First-principles data

r2SCAN predicts that Hg substituting for In (site 2 of 2) in Mg12PtIn3 (P4/mmm) (1 in 6) has a unit-cell edge length a of 4.362 Å, a lattice parameter c of 17.48 Å, an average bond length at the dopant site (12 nearest neighbors) of 3.118 Å and a relative change in mean atomic volume of -0.743 %.

r2SCAN gives Sb substituting for Cd (site 2 of 2) in Cd2HgZn3Se6 (P3m1) (25% Sb) a unit-cell edge length a of 4.123 Å, a lattice parameter c of 21.31 Å, an average bond length at the dopant site (4 nearest neighbors) of 2.922 Å and a relative change in mean atomic volume of 1.233 %.

r2SCAN gives iridium-site cobalt (Co$_{\mathrm{Ir}}$) in Ca$_{4}$Ir (Pm$\bar{3}$m) (1 in 8) a unit-cell edge length a of 5.588 Å, an average bond length at the dopant site (6 nearest neighbors) of 2.793 Å and a relative change in mean atomic volume of -0.313 %.

r2SCAN gives Cu substituting for Mn in MnFeCo3Ni3 (Pmmm) (1 in 4) (remark: doubtful: the cells may differ in a second way, such as a distortion that only some of them made, so their differences needn't come from the stated change) a unit-cell edge length a of 3.609 Å, a b of 3.686 Å, a lattice parameter c of 6.684 Å, an average bond length at the dopant site (12 nearest neighbors) of 2.495 Å and a relative change in mean atomic volume of -0.667 %.

r2SCAN gives SrPtGa$_{3}$ (I4mm) a unit-cell edge length a of 4.373 Å, a lattice parameter c of 10.68 Å, a ρ$_{calc}$ of 7.998 g/cm3, an average nearest-neighbor distance of 2.671 Å and a minimum nearest-neighbour distance of 2.502 Å.

PBEsol gives a (10-11) film of Y4Rh2Au (about 12 Å thick (on the ordered crystal's own axes)) a unit-cell edge length a of 4.829 Å, a b of 15.97 Å, an average nearest-neighbor distance of 2.806 Å and a height difference Δz between the highest and lowest atoms of 11.26 Å.

r2SCAN gives Rh$_{3}$NiAl$_{2}$ (P4/mmm) a unit-cell edge length a of 2.970 Å, a lattice parameter c of 8.842 Å, a ρ$_{calc}$ of 8.971 g/cm3, an average nearest-neighbor distance of 2.554 Å and a mean nearest-neighbour (NN) distance of nickel for a coordination number of 14 of 2.727 Å.

r2SCAN predicts that zinc-site lithium (Li$_{\mathrm{Zn}}$) in Zr$_{3}$IrRhAuZn$_{3}$ (P3) (1 in 9) has a unit-cell edge length a of 7.276 Å, a lattice parameter c of 3.382 Å, an average bond length at the dopant site (4 nearest neighbors) of 2.636 Å and a relative change in mean atomic volume of 0.008 %.

PBEsol gives iron-site aluminum (Al$_{\mathrm{Fe}}$) (site 1 of 4) in Fe$_{2}$Co$_{3}$ (P3m1) (25% Al) (remark: doubtful) a unit-cell edge length a of 2.487 Å, a lattice parameter c of 19.47 Å, an average bond length at the dopant site (12 nearest neighbors) of 2.473 Å and a relative change in mean atomic volume of 1.895 %.

PBEsol gives Ti substituting for Co in hcp Co (P63/mmc) (1 in 36) (remark: doubtful) a unit-cell edge length a of 2.464 Å, a lattice parameter c of 3.982 Å, an average bond length at the dopant site (12 nearest neighbors) of 2.497 Å and a relative change in mean atomic volume of 0.839 %.

PBEsol gives carbon-site nitrogen (N$_{\mathrm{C}}$) (next to 3 Cr and 3 Ti) in TiCr$_{3}$C$_{2}$Si$_{2}$ (P3m1) (1 in 8) a unit-cell edge length a of 2.892 Å, a lattice parameter c of 11.94 Å, an average bond length at the dopant site (6 nearest neighbors) of 2.000 Å and a relative change in mean atomic volume of -0.225 %.

r2SCAN gives InFeB$_{2}$O$_{6}$ (R$\bar{3}$) (remark: not the ground state) a unit-cell edge length a of 4.739 Å and a lattice parameter c of 15.00 Å.